Simulation summary

r2SCAN meta-GGA run on tetragonal AuCaSrBa2 (P4/mmm) (remark: metallic, and in good metals electrons carry most of the heat) finished: κel at 300 K from the Wiedemann–Franz relation = 19 W/mK, bulk modulus divided by modulus of rigidity = 1.96, longitudinal elastic wave velocity (vl) = 2.76 km/s, shear-wave speed cs = 1.52 km/s, average acoustic velocity = 1.70 km/s, Debye temperature TD = 137 K, minimum lattice thermal conductivity κ_min = 0.24 W/mK
r2SCAN meta-GGA run on orthorhombic Ru2BaGe2 (Fddd) (remark: metallic, and in good metals electrons carry most of the heat) finished: κel at 300 K from the Wiedemann–Franz relation = 10 W/mK, bulk modulus divided by modulus of rigidity = 2.67, longitudinal elastic wave velocity (vl) = 4.57 km/s, shear-wave speed cs = 2.28 km/s, average acoustic velocity = 2.56 km/s, Debye temperature TD = 274 K, minimum lattice thermal conductivity κ_min = 0.66 W/mK
r2SCAN meta-GGA run on Heusler SnPd2Dy (remark: metallic, and in good metals electrons carry most of the heat) finished: κel at 300 K from the Wiedemann–Franz relation = 8.5 W/mK, bulk modulus divided by modulus of rigidity = 5.09, longitudinal elastic wave velocity (vl) = 3.77 km/s, shear-wave speed cs = 1.49 km/s, average acoustic velocity = 1.69 km/s, Debye temperature TD = 188 K, minimum lattice thermal conductivity κ_min = 0.53 W/mK
r2SCAN meta-GGA run on tetragonal Al5IrRh4 (P4/mmm) (remark: metallic, and in good metals electrons carry most of the heat) finished: κel at 300 K from the Wiedemann–Franz relation = 140 W/mK, bulk modulus divided by modulus of rigidity = 1.87, longitudinal elastic wave velocity (vl) = 6.42 km/s, shear-wave speed cs = 3.59 km/s, average acoustic velocity = 3.99 km/s, Debye temperature TD = 502 K, minimum lattice thermal conductivity κ_min = 1.4 W/mK
r2SCAN meta-GGA run on tetragonal ZnAgZr4 (P4/mmm) (remark: metallic, and in good metals electrons carry most of the heat) finished: κel at 300 K from the Wiedemann–Franz relation = 12 W/mK, bulk modulus divided by modulus of rigidity = 2.44, longitudinal elastic wave velocity (vl) = 4.76 km/s, shear-wave speed cs = 2.45 km/s, average acoustic velocity = 2.75 km/s, Debye temperature TD = 297 K, minimum lattice thermal conductivity κ_min = 0.71 W/mK
r2SCAN meta-GGA run on hexagonal Rh6SrAs4 (P-6m2) (remark: metallic, and in good metals electrons carry most of the heat) finished: κel at 300 K from the Wiedemann–Franz relation = 13 W/mK, bulk modulus divided by modulus of rigidity = 2.71, longitudinal elastic wave velocity (vl) = 5.29 km/s, shear-wave speed cs = 2.63 km/s, average acoustic velocity = 2.95 km/s, Debye temperature TD = 350 K, minimum lattice thermal conductivity κ_min = 0.93 W/mK
r2SCAN meta-GGA run on rhombohedral InZnIrBa (R3m) (remark: metallic, and in good metals electrons carry most of the heat) finished: κel at 300 K from the Wiedemann–Franz relation = 13 W/mK, bulk modulus divided by modulus of rigidity = 3.37, longitudinal elastic wave velocity (vl) = 3.16 km/s, shear-wave speed cs = 1.46 km/s, average acoustic velocity = 1.64 km/s, Debye temperature TD = 165 K, minimum lattice thermal conductivity κ_min = 0.38 W/mK
r2SCAN meta-GGA run on Mg17Al12 (I-43m) (remark: metallic, and in good metals electrons carry most of the heat) finished: κel at 300 K from the Wiedemann–Franz relation = 48 W/mK, bulk modulus divided by modulus of rigidity = 2.01, longitudinal elastic wave velocity (vl) = 6.50 km/s, shear-wave speed cs = 3.56 km/s, average acoustic velocity = 3.97 km/s, Debye temperature TD = 437 K, minimum lattice thermal conductivity κ_min = 1.0 W/mK